| Crystal | Space group | Theory | Net magnetic moment [μB per atom] |
|---|---|---|---|
| Mn1 N2 Ti1 | Pna2_1 | r2SCAN | 0.00 |
| C3 Cr6 Ga1 Li1 Mg1 | P2/m | r2SCAN | 0.00 |
| Li1 Na1 S1 | P-62m | r²SCAN+rVV10 | 0.00 |
| O6 Sb1 Sc1 Ti1 | P2_1/c | r²SCAN+rVV10 | 0.00 |
| As2 Cu3 O8 | P-1 | r²SCAN+rVV10 | 0.00 |
| Ni12AlO26 | R-3 | r2SCAN | 0.02 |
| Ta3Mo3C | P4/nmm | r2SCAN | 0.00 |
| SrNb2O5 | Cmmm | r²SCAN+rVV10 | 0.00 |